With RPBE, we obtain for grain-boundary diffusion of Si in the Σ9 (114)[1-10] symmetric tilt boundary of bcc Mo (remark: the same calculation in r2SCAN missed its lab check) an energy of the segregated solute minus that at its most stable site in bulk Mo of -1.18 eV.